Calculated properties

- HfOS (P213): GW (G₀W₀@r2SCAN) calculated minimum direct band gap 5.11 eV, Z(VBM) 0.79, Z_CBM 0.81, calculated Eg (with SOC) 4.26 eV, calculated minimum direct band gap with spin-orbit coupling 5.04 eV
- YAu3Ga (Pnma): DFT (r2SCAN) average QTAIM atomic volume of Y 14.8 Å³, average QTAIM atomic volume of Au 22.8 Å³, average QTAIM atomic volume of Ga 14.0 Å³
- ThIrAl (P-62m): DFT (r2SCAN) Bader partial charge averaged over Th sites 1.66 e, Bader partial charge averaged over Ir sites -2.97 e, Bader partial charge averaged over Al sites 1.31 e
- CePt2In (P63/mmc): DFT (r2SCAN) Ce 5d electron count per atom (filled states) 2.2, barycentre of the filled part of the Ce 5d band referenced to the Fermi energy -2.90 eV, Ce 4f electron count per atom (filled states) 1.1, barycentre of the filled part of the Ce 4f band referenced to the Fermi energy -0.50 eV, Pt 5d electron count per atom (filled states) 9.0, barycentre of the filled part of the Pt 5d band referenced to the Fermi energy -3.23 eV
- MnNb3O8 (Cm): r2SCAN+U C46 2.2 GPa
- NbRuPtGa (I-4m2): DFT (r2SCAN) bare conduction-electron plasma energy Ep 2.24 eV, minimum unscreened ħω_p over polarizations 1.70 eV, lowest-energy plasmon 15.15 eV, solar absorptance at zero transmittance 43 %, visible transmittance T_vis at a film thickness of 10 nm 15 %, hyperbolic bandwidth 0.00 eV
- K2CaInSb2 (Ibam): r2SCAN+rVV10 reflectance at 450 nm 36 %, reflectance at 550 nm 31 %, reflectance at 633 nm 34 %, reflectance at 650 nm 33 %
- Cu3In3Ta2S8 (C2): DFT (r2SCAN) Bader partial charge averaged over Cu sites 0.48 e, Bader partial charge averaged over In sites 0.72 e, Bader partial charge averaged over Ta sites 1.96 e, Bader partial charge averaged over S sites -0.94 e
- Li21Fe4O16 (C2): r2SCAN+U Fe 3d electron count per atom (filled states) 5.9, normalized first moment of the occupied Fe 3d projected density of states about the VBM -6.26 eV, O 2p electron count per atom (filled states) 5.4, normalized first moment of the occupied O 2p projected density of states about the VBM -4.08 eV
- C24H10Cl4N2 (C2/c): r2SCAN+rVV10 average QTAIM atomic volume of C 9.8 Å³, average QTAIM atomic volume of H 6.7 Å³, average QTAIM atomic volume of N 22.4 Å³, average QTAIM atomic volume of Cl 27.9 Å³
- NaMn2Sb3O6 (C2/m): r2SCAN+U absolute value of the spin moment μS at the Mn site (SOC included) 4.19 μ_B
- Mg6Pd2Sn (Immm): DFT (r2SCAN) DOS at EF with SOC 0.37 per eV per atom